Calculated properties

compound, space group, case, functional, remark, result
Ag₃SO₄F, P4̄3m, -, PBEsol, -, volume 13.6 Å³ per atom
CsK₃Au₂Bi₂, Pm, -, PBEsol, doubtful, hole mass (harmonic mean over directions) 1.672 m_e
Te₄As₃PI₄, P3m1, -, HSE06+D3(BJ), -, calculated band gap 1.36 eV
InGa₅P₃Sb₃, P3m1, P = 2 GPa, PBEsol, -, lowest optical phonon at the zone centre (negative if imaginary) 21.72 cm⁻¹
rock-salt TiN, -, +2.4% biaxial (111) strain at constant perpendicular cell length, WC, -, density of states within about 0.2 eV of the Fermi level 0.447 states/eV per atom; mean Fermi velocity 6.682 10⁵ m/s
KCaBN₂, I4̄m2, -, N12, -, volume 20.2 Å³ per atom
Cs₂MgH₄, I4/mmm, -, v2-sregTM, -, calculated band gap 3.03 eV
ZnPb₂I₆, C2/m, -, rVV10, -, bulk modulus 16 GPa
Ti₃Cu, Fm3̄m, -, MACE-MPA-0 (machine-learned potential), -, bulk modulus 102 GPa
SrPbAlNbO₆, F4̄3m, -, PBEsol, -, formation energy -2.71 eV per atom
Zn2MoWS8, P2, -, r2SCAN+rVV10, -, highest zone-centre vibration of the computed cell 455.4 cm⁻¹; energy of mixing from ZnMoS4 and ZnWS4 in the P2/c structure -0.130 meV/atom
Y₃Zn₂CdIn₆, C2/m, uniaxially strained by +2% along [010], r²SCAN, -, lattice constant a 11.00 Å; lattice constant b 6.520 Å; lattice constant c 7.754 Å; density 7.161 g/cm³; mean distance to the nearest neighbour 3.147 Å; shortest distance from Y to its first shell of neighbours 3.142 Å
ZrInGa₂, I4̄m2, -, HSE06, -, lowest optical phonon at the zone centre (negative if imaginary) 85.96 cm⁻¹
Zr₃TiO₈, P4̄3m, -, r²SCAN, -, volume 10.9 Å³ per atom
CaIrGaAl, R3m, -, r²SCAN, -, volume 20.9 Å³ per atom
MgSn2Se2Te, P3m1, -, r²SCAN, -, volume 27.2 Å³ per atom